First-principles data

F-43m SiC(110) on Pnma LaYO3(001) was studied in r2SCAN+rVV10 with HSE06 band edges, where its valence offset (film less substrate) equals 1.87 eV and its conduction offset (film less substrate) equals -2.26 eV.

Within r2SCAN with HSE06 band edges, the diamond (001)–La5Si3 interface (remark: this method failed its lab check) is found to have an electron barrier of 4.19 eV and a hole barrier of 1.11 eV.

Within r2SCAN with HSE06 band edges, RuGa on InGaAs2(110) (remark: this method failed its lab check) is found to have an electron barrier of -0.03 eV and a hole barrier of 0.55 eV.

Within DFT-r2SCAN, the InP (001)–Ru2P interface is found to have an interface energy of 0.81 J/m².

substitutional B on the Ge or Si site at the SiO2/Si0.75Ge0.25(001) heterointerface (2D concentration of 1.66×10¹⁴ atoms per cm²) was studied in DFT-r2SCAN (remark: energies inside the insulator are largely the cost of charging the slab; an idealized interface; this method failed its lab check), where its energy relative to the main interface site (in place of Si, in the first atomic layer of Si0.75Ge0.25) equals 0.63 eV, its energy relative to the main interface site (in place of Si, in the interior of SiO2) equals 3.34 eV, its energy relative to the main interface site (in place of O, in the interior of SiO2) equals 2.75 eV and its energy relative to the main interface site (as an interstitial, in the interior of SiO2) equals 2.79 eV.

Within r2SCAN+rVV10 with HSE06 band edges, CsCl-type NdZn (100) on β-ThCl4 (001) (remark: this method failed a lab check: a barrier's change between two metals on one substrate; 4f levels left out) is found to have an electron barrier of 0.46 eV and a hole barrier of 4.62 eV.

rhombohedral NaYS2 (10-14) with an orthorhombic YSi (111) overlayer was studied in r2SCAN+rVV10 (remark: this method failed a lab check: work of separation), where its work of separation equals 0.73 J/m².

Within r2SCAN+rVV10, monoclinic SrGa4O7 (001) with a tetragonal NbTe4 (110) overlayer (remark: this method failed a lab check: work of separation) is found to have a work of separation of 0.45 J/m².

the junction between ZnxCd1−xS (x = 0.0625) and MgS0.25Se0.5625Te0.1875 on InP(001) was studied in HSE06 with spin–orbit coupling, where its electron barrier from the first layer into the second equals 1.164 eV, its hole barrier from the first layer into the second equals -0.319 eV, its theoretical first layer's gap equals 2.104 eV and its theoretical second layer's gap equals 2.949 eV.

Within r2SCAN+rVV10 with HSE06 band edges, α-V3S (100) on orthorhombic GeS (100) (remark: this method failed a lab check: a barrier's change between two metals on one substrate) is found to have an electron barrier of 0.40 eV and a hole barrier of 1.29 eV.

Within HSE06 with spin–orbit coupling, the junction between Si0.625Ge0.25Sn0.125 and Ge on Ge(110) is found to have an electron barrier from the first layer into the second of 0.194 eV, a hole barrier from the first layer into the second of -0.305 eV, a theoretical first layer's gap of 0.828 eV and a theoretical second layer's gap of 0.716 eV.

the ZnO (0001)–Sc3CoC4 interface was studied in DFT-r2SCAN, where its interface energy equals -4.98 J/m².